Calculated properties

Task: estimate the PBE+D3(BJ) result for Bi2Sc2Se3Te3 in #8.
Answer: electron effective mass 0.43 m_e

Task: estimate the DFT-HSE06 result for Cd2SSe in #156 (+1% axial strain in the [0001] direction).
Answer: calculated smallest direct gap 1.307 eV

Task: estimate the WC result for Hf2ZrTiO8 in #121.
Answer: calculated smallest direct gap 3.434 eV

Task: estimate the HSE06@PBE result for Al3P2As in #44 (+1.6% (001) biaxial strain).
Answer: calculated smallest direct gap 2.298 eV

Task: estimate the DFT (LDA) result for WMoSeTe3 in P3m1 (+2.4% biaxial strain in the (0001) plane, other dimensions held).
Answer: calculated smallest direct gap 0.480 eV

Task: estimate the MS2 result for GaAlP2 in #156 (-1.5% axial strain in the [11-20] direction).
Answer: hole mass (harmonic mean over directions) 0.344 m_e, energy relative to the unstrained cell 2.105 meV/atom and uniaxial stress, positive in tension -2.176 GPa

Q: What does GFN1-xTB (tight binding) give for GeSi13 in #160 (-3% axial strain in the [1-100] direction)?
A: The energy relative to the unstrained cell is 7.760 meV/atom and the uniaxial stress, positive in tension is -3.727 GPa.

Q: What does PET-MAD-S 1.6 (machine-learned potential) give for TaO2F in P4/mmm (-3.6% uniaxial strain along [001], other dimensions held)?
A: The energy relative to the unstrained cell is 23.59 meV/atom and the uniaxial stress, positive in tension is -14.96 GPa.

Task: estimate the HSE06@PBE result for a 2D slab of Zn2PBr.
Answer: calculated smallest direct gap 1.252 eV

Q: What does PET-OMat-S (machine-learned potential) give for Ag2PdSn in #59 (remark: without LO-TO splitting)?
A: The highest zone-center phonon is 161 cm-1.

Task: estimate the MACE-MPA-0 (machine-learned potential) result for ScMn2Sb2 in P-3m1 (+2.4% biaxial strain in the (0001) plane, other dimensions held).
Answer: energy relative to the unstrained cell 8.724 meV/atom and mean in-plane stress, positive in tension 2.530 GPa

Task: estimate the GLLB-SC result for Al4Sb3P in #215 (remark: doubtful).
Answer: electron effective mass 0.30 m_e

Q: What does DFT-PBE give for LuY2N3 in Immm?
A: The volume is 14.4 Å³/atom.

Task: estimate the PET-MAD-S 1.6 (machine-learned potential) result for a 2D slab of As2S3 (arsenic trisulfide) (+1% in-plane uniaxial strain perpendicular to the shortest lattice vector) (remark: doubtful: it relaxed to a cell whose proportions differ from the given one's by over 8%).
Answer: energy relative to the unstrained cell 0.413 meV/atom and uniaxial stress, positive in tension 0.229 N/m

Q: What does DFT-PBE give for Pb4S3Se in #65 (+3% (001) biaxial strain)?
A: The energy relative to the unstrained cell is 14.09 meV/atom and the mean in-plane stress, positive in tension is 2.591 GPa.

Task: estimate the PBE+U result for Sr3CaCo2O6 in #8.
Answer: volume 14.6 Å³/atom